According to HSE06 hybrid DFT, the (O_C + Ti_Si) complex in 4H-SiC (4H polytype, charge -1, spin 1/2, on the hexagonal site of C and the quasi-cubic site of Si, about Cs symmetry, nucleus: Si with 4 C at 1.85 to 1.89 Å, 2.93 Å from the atom with the most spin, mean of 2 alike) (remark: the isotropic part lacks core polarization) has a smallest-magnitude principal value of the ²⁹Si hyperfine tensor of -21.3 MHz, a ²⁹Si principal hyperfine coupling constant (intermediate in magnitude) of -21.8 MHz and a largest-magnitude principal component of A(²⁹Si) of -24.0 MHz.